Crystal, Symmetry, Method, Result
Pr5Si3, I4/mcm, DFT (r2SCAN), density ρ 5.98 g/cm^3; formation energy with respect to competing phases -6 meV/atom; N(EF) 0.61 per eV per atom
CdHCl3, P21/m, hybrid DFT (HSE06), calculated minimum direct band gap 5.15 eV